When NaAgO [I4/mmm] is calculated with r²SCAN, the distance between the nearest silver and oxygen atoms is 2.06 Å and the distance between the nearest sodium and oxygen atoms is 2.32 Å.